Calculated properties

rhombohedral MgIn₂TiO₆ in R3 | DFT-r2SCAN | mean phonon frequency (Mg): 318 cm-1 | mean phonon frequency (In): 169 cm-1 | mean phonon frequency (Ti): 310 cm-1 | mean phonon frequency (O): 435 cm-1